Computed values

1. unpassivated a-InGaZnO4, one impact of a neutral 5 eV F atom, along the surface normal, aiming point 0.1 Å from the uppermost In atom, trajectory missing O at the top by 1.69 Å and In 1.2 Å below the top by 0.10 Å, 0 K slab: r²SCAN molecular dynamics (remark: not checked against measurements; the total energy wasn't well conserved; one trajectory, not a mean; a learned potential made the glass) kinetic energy of the reflected F 0.58 eV, share of its energy that the reflected F keeps 11.5 %